MoP (molybdenum phosphide), (10-10) thin film, about 8 Å thick, with carbon in place of the outermost phosphorus | DFT-LDA | work function 4.55 eV